First-principles data

With BEEF-vdW, we obtain for a (100)-oriented surface of lanthanum tantalum germanide (LaTaGe) in P4/nmm, #129 (4.0 Å film) a density of states within about 0.2 eV of the Fermi level of 1.085 states/eV per atom. With SOGGA, we obtain for AuAg3 in C2/m a density of states within about 0.2 eV of the Fermi level of 0.251 states/eV per atom and a mean Fermi velocity of 12.17 10⁵ m/s. With r²SCAN+SOC, we obtain for a (001)-oriented surface of Ti-Sn compound Ti$_2$Sn in I4/mmm, #139 (18.0 Å film) a density of states within about 0.2 eV of the Fermi level of 1.388 states/eV per atom. With LDA, we obtain for niobium telluride (Nb$_2$Te$_3$) in C2/m, #12 a density of states within about 0.2 eV of the Fermi level of 0.638 states/eV per atom. Calculations on TiV2C2 in Immm with LDA yield a density of states within about 0.2 eV of the Fermi level of 0.401 states/eV per atom. Calculations on the (110) surface of MgSc2Fe in P4/mmm (6.6 Å film) with HSEsol yield a density of states within about 0.2 eV of the Fermi level of 0.712 states/eV per atom. With r2SCAN, we obtain for a (110)-oriented surface of Ta-Pt compound TaPt in Cmcm, #63 (5.4 Å film) a density of states within about 0.2 eV of the Fermi level of 0.877 states/eV per atom. Calculations on the (10-10) surface of Sc3Pt2Ga3 in P-62m (18.3 Å film) with mTASK yield a density of states within about 0.2 eV of the Fermi level of 0.463 states/eV per atom. With MS-PBEl, we obtain for a (0001)-oriented surface of V-Au compound VAu$_3$ in P6$_3$/mmc, #194 (4.6 Å film) (remark: not the ground state) a density of states within about 0.2 eV of the Fermi level of 0.911 states/eV per atom, a spin polarisation near the Fermi level of 61.77 % and a largest spin moment on one atom of 2.524 μB. Calculations on NbPd in P4/mmm with HSE06 yield a density of states within about 0.2 eV of the Fermi level of 0.596 states/eV per atom and a mean Fermi velocity of 7.299 10⁵ m/s. Calculations on a (010)-oriented surface of Fe-Al compound Fe$_3$Al$_2$ in Fdd2, #43 (9.2 Å film) with HISS yield a density of states within about 0.2 eV of the Fermi level of 0.246 states/eV per atom, a spin polarisation near the Fermi level of 4.61 % and a largest spin moment on one atom of 2.997 μB. Calculations on a (010)-oriented surface of Au-Zn compound AuZn$_5$ in P2$_1$/m, #11 (4.0 Å film) with r2SCAN yield a density of states within about 0.2 eV of the Fermi level of 0.417 states/eV per atom.